DFT results

Sc4PdGa3 (P4/mmm), (110) surface, 11.7 Å film
functional: r²SCAN+SOC
remark: doubtful: it includes the strain energy of another functional's geometry
surface energy: 1.29 J/m²

orthorhombic RbKS (100) surface (Pnma, orthorhombic), d_slab = 12.2 Å
functional: PET-MAD-S 1.6 (machine-learned potential)
surface energy: 0.29 J/m²

Cs2NaFeCl6 double perovskite (110) surface (Fm-3m, cubic), d_slab = 10.9 Å
functional: r2SCAN
surface energy: 0.25 J/m²

tetragonal Ta4Mo5 (110) surface (I4/mmm, tetragonal), d_slab = 20.3 Å
functional: PBEsol
surface energy: 2.91 J/m²

orthorhombic Cs2HgClBr3 (100) surface (Immm, orthorhombic), d_slab = 10.9 Å
functional: HSE06
surface energy: 0.11 J/m²

tetragonal Rh8Pd (100) surface (I4/mmm, tetragonal), d_slab = 8.0 Å
functional: r2SCAN
surface energy: 2.61 J/m²

tetragonal IrAu2Zn5 (100) surface (I4/mmm, tetragonal), d_slab = 4.0 Å
functional: PBEsol
remark: doubtful: the cells may differ in a second way, such as a distortion that only some of them made, so their differences needn't come from the stated change
surface energy: 1.14 J/m²

BaMgBiH (P4/nmm), (100) surface, 7.1 Å film
functional: MACE-MPA-0 (machine-learned potential)
surface energy: 0.59 J/m²

orthorhombic La3Zn2Ga (100) surface (Cmmm, orthorhombic), d_slab = 5.2 Å
functional: r²SCAN+D3(BJ)
surface energy: 1.01 J/m²

tetragonal Sc2NbSi2 (100) surface (P4/mbm, tetragonal), d_slab = 13.7 Å
functional: r2SCAN
surface energy: 2.24 J/m²

L12 MgPt3 (111) surface, d_slab = 4.5 Å
functional: HSE06
remark: doubtful: it includes the strain energy of another functional's geometry
surface energy: 1.68 J/m²

rhombohedral SnGe3Se3Te (11-20) surface (R3m, rhombohedral), d_slab = 8.1 Å
functional: LDA
remark: doubtful: it includes the strain energy of another functional's geometry
surface energy: 0.43 J/m²

trigonal CaY2Te3 (11-20) surface (P-3m1, trigonal), d_slab = 8.7 Å
functional: r2SCAN
surface energy: 0.73 J/m²

hexagonal SrCuBi (11-20) surface (P6_3/mmc, hexagonal), d_slab = 9.2 Å
functional: MACE-MPA-0 (machine-learned potential)
surface energy: 0.67 J/m²

monoclinic Ca2O2Cl3 (010) surface (C2/m, monoclinic), d_slab = 10.0 Å
functional: MACE-MPA-0 (machine-learned potential)
surface energy: 0.28 J/m²

hexagonal MgSc2B6 (10-10) surface (P6/mmm, hexagonal), d_slab = 9.3 Å
functional: r2SCAN
surface energy: 2.95 J/m²

monoclinic In4AlP2Sb3 (010) surface (Cm, monoclinic), d_slab = 8.7 Å
functional: r²SCAN+rVV10+SOC
remark: doubtful: it includes the strain energy of another functional's geometry
surface energy: 0.61 J/m²

rhombohedral ordered Hg0.4Zn0.6Te (11-20) surface (R3m, rhombohedral), d_slab = 4.4 Å
functional: r2SCAN
surface energy: 0.17 J/m²

MgSn2 (C2/m), (001) surface, 8.6 Å film
functional: PET-OMAD-S (machine-learned potential)
surface energy: 0.43 J/m²

MgO (P63mc), (11-20) surface, 8.1 Å film
functional: rigid-ion Morse (force field)
surface energy: 1.26 J/m²
experiment: MgO (Fm-3m): mean surface energy 1 J/m² (298 K, in vacuum)

trigonal WMoAl2N4 (11-20) surface (P3m1, trigonal), d_slab = 6.0 Å
functional: r2SCAN
surface energy: 1.67 J/m²

tetragonal Pt4Ni4Ga (100) surface (I4/mmm, tetragonal), d_slab = 7.8 Å
functional: GAM
remark: doubtful: it includes the strain energy of another functional's geometry
surface energy: 2.07 J/m²

monoclinic CaPtSi (010) surface (P2_1/c, monoclinic), d_slab = 8.6 Å
functional: PBEsol
surface energy: 1.20 J/m²

monoclinic TiWNi2Si2 (010) surface (P2_1/m, monoclinic), d_slab = 9.0 Å
functional: HSE06
remark: doubtful: it includes the strain energy of another functional's geometry
surface energy: 2.78 J/m²